First-principles data

compound	symmetry	system	method	result
orthorhombic Cu2ZnSiTe4	Pmn21	no spin	DFT (r2SCAN)	cell volume per atom 26.6 Å³/atom
orthorhombic TlCu2NbS4	Pbcm	-	hybrid DFT (HSE06)	computed bandgap 2.37 eV